Calculated properties

r2SCAN+rVV10 run on film of Sb(0001) on C-terminated W2C(110) finished: work of separation = 1.24 J/m², contact angle = 0 degrees, spacing = 2.35 Å
r2SCAN+rVV10 run on trigonal Sb2Te(0001) with an orthorhombic IrGe(011) overlayer finished: work of separation = 1.02 J/m², shortest distance across = 2.64 Å, contact potential = 0.54 eV
r2SCAN+rVV10 run on cubic NdN(100) with a hexagonal YSi2(10-10) overlayer (remark: this method failed a lab check: work of separation) finished: work of separation = 1.50 J/m²
r2SCAN+rVV10 run on rhombohedral NaTmS2(0001) with an orthorhombic Ta3N5(001) overlayer finished: work of separation = 1.01 J/m², shortest distance across = 2.27 Å, interface dipole = 2.37 eV